DFT results

Crystal, Symmetry, Case, Theory, Result
pyrochlore scandium disilicate, Fd-3m, -, r2SCAN meta-GGA, γ_(001) for the most stable termination 1.79 J/m²
Au2CuZr6, Fmmm, face: (0 0 1), r2SCAN meta-GGA, γ_(001) for the most stable termination 1.46 J/m²; Φ_(001) (most stable termination) 4.48 eV
RaO, F-43m, face: (0 0 1), r²SCAN+rVV10, γ_(001) for the most stable termination 0.76 J/m²
ZnAg2SiSe4, I222, -, r²SCAN+rVV10, γ_(001) for the most stable termination 0.68 J/m²
Al6Au2Ag2Cu6Ni3, I4/mmm, face: (0 0 1), r2SCAN meta-GGA, γ_(001) for the most stable termination 0.99 J/m²; Φ_(001) (most stable termination) 4.12 eV
ZnBa2Si3, P6/mmm, face: (0 0 1), r²SCAN+rVV10, γ_(001) for the most stable termination 0.91 J/m²; Φ_(001) (most stable termination) 3.05 eV
V3Sc2Ag3O12, Ia-3d, face: (0 0 1), r2SCAN meta-GGA, γ_(001) for the most stable termination 0.71 J/m²
Ag2BaSe2, I4/mmm, face: (0 0 1), r²SCAN+rVV10, γ_(001) for the most stable termination 0.71 J/m²